Simulation summary

Crystal, Space group, System, Theory, Result
Ti3Ta2NbRu6, No. 99, "Zr dopant on a Ta site (Zr_Ta) (site 2 of 2), substitution level 1/4", DFT (PBEsol), density of states within about 0.4 eV of the Fermi level 0.944 states/eV per atom
CaYO4, No. 8, -, DFT (PBEsol), formation energy -2.45 eV per atom